According to r2SCAN, neutral interstitial cadmium (Cd_i) in Cd7HgS7Se [Cm, monoclinic] (32-atom cell) has a calculated largest spacing between adjacent energy levels near the Fermi level of 0.496 eV and a calculated electronic gap between occupied and empty levels of 0.496 eV.
At the r2SCAN level, Ti2Pt (100) [I4/mmm, tetragonal] (9.4 Å film) shows a nearest-neighbor distance averaged over all atoms of 2.627 Å, a film thickness measured between the outermost atomic centers of 7.687 Å and a shortest nearest-neighbor distance of 2.603 Å.